Calculated properties

At the LAK on r2SCAN geometries level, a Ga atom (bonded to 4 O; 3.24 Å from the defect) at interstitial H (charge -1; as H on metal; nearest metals Ga at 1.6 Å, Ga at 2.5 Å, Ga at 2.5 Å, In at 2.9 Å and Ga at 3.2 Å) in amorphous In-Ga oxide (In:Ga = 1:1) (remark: such values missed their lab check; a learned potential made the glass; usually not the lowest form at this charge; the sign means little, as η is near 1) shows a ⁷¹Ga NMR quadrupolar coupling parameter C_Q of 30.9 MHz.
At the HSE06 on r2SCAN geometries level, a Ga atom (bonded to 5 O at 1.89 to 2.01 Å) in amorphous In-Ga-Zn oxide (In:Ga:Zn = 1:4:1) (defect-free, quenched sample 2) (remark: such values missed their lab check; a learned potential made the glass) shows a ⁷¹Ga NMR quadrupolar coupling parameter C_Q of -18.5 MHz.